Simulation summary

Ti2PtNiSi2 (space group Pmn21) by SCAN -> N(E) within ~0.4 eV of E_F 0.405 states/eV per atom
CoNi3Si8 (space group Cmmm), +0.8% uniaxial strain along [010] by r2SCAN -> N(E) within ~0.4 eV of E_F 0.157 states/eV per atom, total energy per atom referenced to zero strain 0.350 meV atom⁻¹, uniaxial stress (tension positive) 1.171 GPa
TiTa2Nb3N6 (space group Cm), +4.5% shear strain between [001] and [010] by WC -> N(E) within ~0.4 eV of E_F 0.359 states/eV per atom
CaMg4Sc (space group R3m) by PBE+U -> N(E) within ~0.4 eV of E_F 0.957 states/eV per atom
Cs2HgGeBr6 (space group P4/mmm), -2% biaxial strain in the (001) plane by PBEsol -> N(E) within ~0.4 eV of E_F 0.077 states/eV per atom, total energy per atom referenced to zero strain 5.240 meV atom⁻¹, mean in-plane stress (negative in compression) -1.315 GPa
Fe5CoB6 (space group Amm2), +3.6% biaxial strain in the (100) plane by PBE -> N(E) within ~0.4 eV of E_F 0.732 states/eV per atom, electron spin polarization in an energy window around E_F -41.56 %, maximum local spin moment 1.670 μB, mean in-plane stress (negative in compression) 11.93 GPa
Heusler LiAg2Sn (space group Fm-3m) by PBE+D3 (remark: doubtful) -> N(E) within ~0.4 eV of E_F 0.230 states/eV per atom
Pb2Si4C3Ge3 (space group P3m1), at 1 GPa by rev-vdW-DF2 -> N(E) within ~0.4 eV of E_F 0.219 states/eV per atom